First-principles data

| crystal | space group | theory | volume [Å³ per atom] |
|---|---|---|---|
| WCoP | Pnma | DFT (r2SCAN) | 12 |
| BiVO₃ | R3c | DFT (r2SCAN) | 12 |